Relaxed structures from a DFT study of Ag at the (10-13)[1-210] symmetric tilt grain boundary in hcp Ru

They can include metastable forms and reference structures, such as a clean host or a free molecule. Learned potentials proposed many of the starting structures, and made any amorphous part.

A bicrystal and its third vector (AgRu131), relaxed in r2SCAN:
132
Lattice="8.1123 0 0 4.0562 8.2173 0 0 0 26.999" pbc="T T T"
Ru 7.436 3.55 0
Ru 2.029 3.55 0
Ru 4.732 3.55 0
Ru 4.732 7.323 0
Ru 7.436 7.321 0
Ru 10.141 7.323 0
Ru 2.027 1.07 1.257
Ru 4.733 1.07 1.257
Ru 7.436 1.069 1.259
Ru 3.38 5.485 1.333
Ru 6.084 5.486 1.333
Ru 8.788 5.486 1.333
Ru 3.38 3.078 2.329
Ru 6.084 3.081 2.325
Ru 8.788 3.081 2.325
Ru 4.732 7.539 2.619
Ru 7.436 7.539 2.62
Ru 10.14 7.539 2.619
Ru 4.733 5.097 3.577
Ru 7.436 5.098 3.577
Ru 10.139 5.098 3.577
Ru 2.027 1.346 3.84
Ru 4.733 1.346 3.84
Ru 7.436 1.344 3.844
Ru 6.083 7.105 4.819
Ru 8.788 7.105 4.819
Ru 11.492 7.104 4.818
Ru 3.38 3.338 5.001
Ru 6.085 3.336 5.004
Ru 8.788 3.336 5.004
Ru 0.678 0.892 6.034
Ru 3.38 0.884 6.038
Ru 6.082 0.892 6.034
Ru 4.731 5.329 6.227
Ru 7.437 5.324 6.236
Ru 10.142 5.329 6.227
Ru 2.026 2.891 7.248
Ru 4.733 2.891 7.248
Ru 7.436 2.885 7.252
Ru 6.084 7.326 7.447
Ru 8.789 7.326 7.447
Ru 11.492 7.324 7.446
Ru 3.38 4.879 8.473
Ru 6.079 4.879 8.468
Ru 8.793 4.878 8.468
Ru 0.674 1.114 8.664
Ru 3.38 1.111 8.666
Ru 6.087 1.113 8.664
Ru 4.729 6.874 9.641
Ru 7.436 6.873 9.639
Ru 10.143 6.874 9.64
Ru 2.031 3.12 9.898
Ru 4.73 3.12 9.898
Ru 7.436 3.106 9.913
Ru 2.018 0.695 10.875
Ru 4.743 0.695 10.875
Ru 7.436 0.663 10.879
Ru 6.076 5.152 11.102
Ru 8.796 5.152 11.102
Ru 3.38 5.125 11.167
Ru 6.066 2.699 12.132
Ru 8.805 2.699 12.132
Ru 3.38 2.719 12.15
Ru 4.741 7.134 12.239
Ru 10.132 7.133 12.239
Ru 7.437 7.178 12.199
Ru 2.017 0.876 13.5
Ru 4.743 0.875 13.5
Ru 7.436 0.901 13.499
Ru 4.662 4.664 13.5
Ag 7.436 4.732 13.5
Ru 10.21 4.664 13.5
Ru 3.38 2.718 14.85
Ru 4.74 7.134 14.76
Ru 10.131 7.135 14.76
Ru 7.436 7.179 14.801
Ru 6.067 2.699 14.868
Ru 8.806 2.698 14.868
Ru 3.379 5.125 15.832
Ru 6.076 5.152 15.897
Ru 8.797 5.152 15.898
Ru 2.017 0.695 16.125
Ru 4.743 0.695 16.125
Ru 7.436 0.664 16.121
Ru 2.03 3.12 17.101
Ru 4.73 3.12 17.101
Ru 7.436 3.105 17.086
Ru 4.729 6.873 17.359
Ru 7.436 6.872 17.36
Ru 10.144 6.873 17.359
Ru 0.673 1.114 18.335
Ru 3.38 1.111 18.333
Ru 6.087 1.114 18.336
Ru 3.38 4.878 18.526
Ru 6.079 4.878 18.532
Ru 8.793 4.878 18.532
Ru 6.083 7.326 19.552
Ru 8.789 7.326 19.551
Ru 11.492 7.325 19.553
Ru 7.436 2.885 19.747
Ru 2.027 2.89 19.751
Ru 4.734 2.89 19.751
Ru 4.731 5.329 20.773
Ru 7.436 5.325 20.763
Ru 10.141 5.329 20.772
Ru 0.678 0.892 20.967
Ru 3.38 0.883 20.962
Ru 6.083 0.892 20.967
Ru 3.38 3.338 21.998
Ru 6.084 3.337 21.995
Ru 8.788 3.337 21.995
Ru 6.084 7.105 22.181
Ru 8.789 7.105 22.18
Ru 11.493 7.104 22.182
Ru 2.027 1.347 23.16
Ru 4.733 1.347 23.16
Ru 7.436 1.345 23.155
Ru 4.733 5.098 23.423
Ru 7.437 5.098 23.423
Ru 10.14 5.098 23.423
Ru 4.732 7.54 24.38
Ru 7.436 7.539 24.38
Ru 10.141 7.54 24.38
Ru 3.38 3.078 24.671
Ru 6.085 3.081 24.674
Ru 8.789 3.081 24.674
Ru 2.027 1.07 25.742
Ru 4.733 1.07 25.742
Ru 7.436 1.069 25.74
Ru 3.38 5.485 25.666
Ru 6.084 5.486 25.665
Ru 8.788 5.486 25.665

A bicrystal and its third vector (AgRu87), relaxed in r2SCAN:
88
Lattice="5.4082 0 0 1.352 8.2173 0 0 0.0001 27.0129" pbc="T T T"
Ru 2.026 3.548 0.001
Ru 4.734 3.55 0.001
Ru 2.028 7.322 0.001
Ru 4.735 7.325 0.002
Ru 2.029 1.072 1.258
Ru 4.733 1.072 1.258
Ru 3.381 5.485 1.33
Ru 6.086 5.486 1.336
Ru 0.677 3.084 2.326
Ru 3.381 3.079 2.333
Ru 2.029 7.54 2.619
Ru 4.733 7.539 2.621
Ru 2.029 5.098 3.578
Ru 4.733 5.1 3.577
Ru 2.029 1.348 3.841
Ru 4.733 1.346 3.84
Ru 3.381 7.108 4.817
Ru 6.085 7.107 4.816
Ru 0.677 3.338 5.006
Ru 3.381 3.34 5.001
Ru 0.677 0.893 6.031
Ru 3.381 0.888 6.042
Ru 2.029 5.331 6.225
Ru 4.732 5.326 6.235
Ru 2.028 2.892 7.249
Ru 4.734 2.889 7.25
Ru 3.381 7.329 7.446
Ru 6.084 7.329 7.445
Ru 3.378 4.881 8.467
Ru 6.087 4.881 8.467
Ru 0.677 1.112 8.668
Ru 3.379 1.118 8.668
Ru 2.03 6.88 9.638
Ru 4.731 6.872 9.647
Ru 2.027 3.12 9.892
Ru 4.733 3.112 9.917
Ru 2.021 0.709 10.889
Ru 4.74 0.678 10.875
Ru 3.369 5.152 11.103
Ru 6.096 5.15 11.102
Ru 0.696 2.702 12.136
Ru 3.362 2.696 12.138
Ru 2.028 7.127 12.239
Ru 4.734 7.181 12.211
Ru 2.022 0.866 13.508
Ru 4.737 0.894 13.508
Ru 2.03 4.662 13.508
Ag 4.734 4.734 13.508
Ru 2.029 7.127 14.777
Ru 4.734 7.181 14.806
Ru 0.696 2.702 14.88
Ru 3.362 2.696 14.878
Ru 3.369 5.152 15.913
Ru 6.096 5.15 15.914
Ru 2.021 0.709 16.127
Ru 4.74 0.678 16.141
Ru 2.028 3.12 17.124
Ru 4.734 3.112 17.099
Ru 2.031 6.88 17.378
Ru 4.732 6.872 17.37
Ru 0.678 1.112 18.347
Ru 3.38 1.118 18.348
Ru 3.379 4.882 18.549
Ru 6.088 4.881 18.549
Ru 3.382 7.329 19.57
Ru 6.085 7.329 19.57
Ru 2.029 2.892 19.767
Ru 4.734 2.889 19.765
Ru 2.029 5.331 20.791
Ru 4.732 5.326 20.781
Ru 0.677 0.893 20.985
Ru 3.382 0.888 20.974
Ru 0.677 3.339 22.01
Ru 3.381 3.34 22.015
Ru 3.381 7.108 22.199
Ru 6.086 7.107 22.2
Ru 2.029 1.348 23.175
Ru 4.733 1.346 23.176
Ru 2.03 5.098 23.438
Ru 4.733 5.1 23.439
Ru 2.029 7.54 24.397
Ru 4.733 7.539 24.395
Ru 0.677 3.084 24.69
Ru 3.381 3.08 24.683
Ru 3.381 5.485 25.685
Ru 6.086 5.487 25.68
Ru 2.029 1.072 25.758
Ru 4.733 1.072 25.758

A bicrystal and its third vector (AgRu43), relaxed in r2SCAN:
{"group": "Amm2", "cell": {"a": 27.075, "b": 2.704, "c": 16.435}, "sites": [["Ag", "2a", 0, 0, 0.0363], ["Ru", "2a", 0, 0, 0.8028], ["Ru", "2b", 0.5, 0, 0.1961], ["Ru", "2b", 0.5, 0, 0.9664], ["Ru", "4c", 0.0483, 0, 0.1859], ["Ru", "4c", 0.0522, 0, 0.4116], ["Ru", "4c", 0.0915, 0, 0.5642], ["Ru", "4c", 0.0974, 0, 0.7927], ["Ru", "4c", 0.1342, 0, 0.9399], ["Ru", "4c", 0.1438, 0, 0.1689], ["Ru", "4c", 0.1797, 0, 0.318], ["Ru", "4c", 0.1875, 0, 0.547], ["Ru", "4c", 0.2249, 0, 0.6962], ["Ru", "4c", 0.2323, 0, 0.9262], ["Ru", "4c", 0.27, 0, 0.0745], ["Ru", "4c", 0.2772, 0, 0.3044], ["Ru", "4c", 0.3152, 0, 0.4536], ["Ru", "4c", 0.3222, 0, 0.683], ["Ru", "4c", 0.3583, 0, 0.8324], ["Ru", "4c", 0.368, 0, 0.0605], ["Ru", "4c", 0.4033, 0, 0.2089], ["Ru", "4c", 0.4139, 0, 0.4377], ["Ru", "4c", 0.4508, 0, 0.5841], ["Ru", "4c", 0.4535, 0, 0.8154]]}
